Computed values

PBEsol run on ZnO [I4cm] finished: calculated smallest direct gap = 0.941 eV [lab value: ZnO (wurtzite, P63mc): band gap = 3.35 eV (300 K, direct)]